Calculated properties

At the r²SCAN on HSE06 geometries level, La at the Al position paired with a H interstitial in α-Al2O3 (R-3c) (charge 0, spin 1/2, about C1 symmetry, nucleus: O with 3 Al at 1.86 to 1.92 Å, 1 H at 2.01 Å and 1 La at 2.49 Å, 2.01 Å from the atom with the most spin) (remark: this charge is never the stable one) shows an oxygen-17 quadrupole coupling constant (QCC) of 2.85 MHz and a Voronoi spin population of the atom of 0.076 electrons.